Simulation summary

Task: estimate the rev-vdW-DF2 result for the sublimation 1/2 Cu2(C14H25N2O)2(s) → CuC14H25N2O(g) (C14H25N2O has SMILES COC(=NC1CCCCC1)[N-]C1CCCCC1) (molecular crystal, space group P21/c, 2 formula units per primitive cell) (remark: this method missed its lab check on differences between like compounds; probably too high, as the crystal has no thermal expansion or disorder; a very soft mode may overstate the entropy and pressure).
Answer: entropy of sublimation at 298 K and 1 bar 262 J/(mol K)

Task: estimate the rev-vdW-DF2 result for the sublimation 2 WSF4(s) → W2F8S2(g) (chain structure, space group Pca21, 8 formula units per primitive cell) (remark: this method missed its lab check on differences between like compounds; probably too high, as the crystal has no thermal expansion or disorder).
Answer: entropy of sublimation at 298 K and 1 bar 193 J/(mol K)

Q: What does rev-vdW-DF2 give for solid C12H32N4Si (SMILES CC(C)N[Si](NC(C)C)(NC(C)C)NC(C)C) (molecular crystal, space group C2, 1 formula unit per primitive cell) (remark: this method missed its lab check on differences between like compounds; probably too high, as the crystal has no thermal expansion or disorder)?
A: The entropy of sublimation at 298 K and 1 bar is 258 J/(mol K).

Q: What does rev-vdW-DF2 give for solid Cu(C15H21N2)2 (C15H21N2 has SMILES CN=C(C=C(C)[N-]CC(C)C)c1ccccc1) (molecular crystal, space group C2/c, Z = 2 in the primitive cell) (remark: this method missed its lab check on differences between like compounds; probably too high, as the crystal has no thermal expansion or disorder)?
A: The entropy of sublimation at 298 K and 1 bar is 317 J/(mol K).

Q: What does rev-vdW-DF2 give for solid V(acac)2O (molecular crystal, space group P-1, Z = 2 in the primitive cell) (remark: this method missed its lab check on differences between like compounds; probably too high, as the crystal has no thermal expansion or disorder)?
A: The entropy of sublimation at 298 K and 1 bar is 251 J/(mol K).

Task: estimate the rev-vdW-DF2 result for the sublimation Al(tmeda)H3(s) → Al(tmeda)H3(g) (1D chain structure, P21/c, 4 f.u. per primitive cell) (remark: this method missed its lab check on differences between like compounds; probably too high, as the crystal has no thermal expansion or disorder).
Answer: entropy of sublimation at 298 K and 1 bar 223 J/(mol K)

Task: estimate the rev-vdW-DF2 result for the sublimation Al2(C4H7O3)2(Me)4(s) → Al2(C4H7O3)2(Me)4(g) (C4H7O3 has SMILES COC(=O)C(C)[O-]) (molecular crystal, space group P21/c, 2 formula units per primitive cell, hypothetical packing copied from the Ga analogue) (remark: this method missed its lab check on differences between like compounds; probably too high, as the crystal has no thermal expansion or disorder).
Answer: entropy of sublimation at 298 K and 1 bar 277 J/(mol K)

Q: What does rev-vdW-DF2 give for the sublimation Al2(dmae)2(Me)4(s) → Al2(dmae)2(Me)4(g) (molecular crystal, space group Pccn, 4 formula units per primitive cell, hypothetical packing copied from the In analogue) (remark: this method missed its lab check on differences between like compounds; probably too high, as the crystal has no thermal expansion or disorder)?
A: The entropy of sublimation at 298 K and 1 bar is 237 J/(mol K).

Q: What does rev-vdW-DF2 give for the sublimation Cu4(C3H9O3P)4(O2CCF3)4(s) → Cu4(C3H9O3P)4(O2CCF3)4(g) (C3H9O3P has SMILES COP(OC)OC) (molecular crystal, P-1, Z = 2 (primitive cell), ordered model of the disordered structure) (remark: this method missed its lab check on differences between like compounds; probably too high, as the crystal has no thermal expansion or disorder; a very soft mode may overstate the entropy and pressure)?
A: The entropy of sublimation at 298 K and 1 bar is 361 J/(mol K).

Task: estimate the rev-vdW-DF2 result for Ga2(NiPr2)2H4 sublimation (molecular solid, space group: C2/c, formula units per primitive cell: 2, packing: hypothetical, from the Al analog) (remark: this method missed its lab check on differences between like compounds; probably too high, as the crystal has no thermal expansion or disorder; a very soft mode may overstate the entropy and pressure).
Answer: entropy of sublimation at 298 K and 1 bar 216 J/(mol K)

Q: What does rev-vdW-DF2 give for the sublimation 1/2 In2(C2H7N2)2(Me)4(s) → InC4H13N2(g) (C2H7N2 has SMILES CN(C)[NH-]) (molecular crystal (hypothetical), prototype: Ga analogue, space group: P-1, f.u. per primitive cell: 1) (remark: this method missed its lab check on differences between like compounds; probably too high, as the crystal has no thermal expansion or disorder; the real compound may be bridged, and far less volatile)?
A: The entropy of sublimation at 298 K and 1 bar is 230 J/(mol K).

Task: estimate the rev-vdW-DF2 result for solid Ru(C5H4Me)(CO)2Cl (molecular crystal, space group P21/c, Z = 4 in the primitive cell) (remark: this method missed its lab check on differences between like compounds; probably too high, as the crystal has no thermal expansion or disorder).
Answer: entropy of sublimation at 298 K and 1 bar 201 J/(mol K)

Task: estimate the rev-vdW-DF2 result for Ga2Cl4H2 sublimation (molecular crystal, space group C2/c, Z = 2 in the primitive cell) (remark: this method missed its lab check on differences between like compounds; probably too high, as the crystal has no thermal expansion or disorder; a very soft mode may overstate the entropy and pressure).
Answer: entropy of sublimation at 298 K and 1 bar 198 J/(mol K)

Task: estimate the rev-vdW-DF2 result for crystalline Mn(SiCl3)(CO)5 (molecular crystal, space group P21/c, Z = 8 in the primitive cell) (remark: this method missed its lab check on differences between like compounds; probably too high, as the crystal has no thermal expansion or disorder; a very soft mode may overstate the entropy and pressure).
Answer: entropy of sublimation at 298 K and 1 bar 215 J/(mol K)

Q: What does rev-vdW-DF2 give for the sublimation Zn2(S2CNEt2)4(s) → Zn2(S2CNEt2)4(g) (molecular crystal, space group P21/c, Z = 2 in the primitive cell) (remark: this method missed its lab check on differences between like compounds; probably too high, as the crystal has no thermal expansion or disorder)?
A: The entropy of sublimation at 298 K and 1 bar is 340 J/(mol K).

Task: estimate the rev-vdW-DF2 result for crystalline SiBr4 (molecular crystal, space group Pa-3, 8 formula units per primitive cell) (remark: this method missed its lab check on differences between like compounds; probably too high, as the crystal has no thermal expansion or disorder).
Answer: entropy of sublimation at 298 K and 1 bar 159 J/(mol K)